Simulation summary

We ran GGA-PBEsol on AlBNAs (space group P3m1) and found that its lowest optical phonon at the zone centre (negative if imaginary) is 130.3 cm⁻¹.
We ran PET-OMat-S (machine-learned potential) on Fe2SbTe (space group P-6m2) and found that its lowest optical phonon at the zone centre (negative if imaginary) is 103.5 cm⁻¹.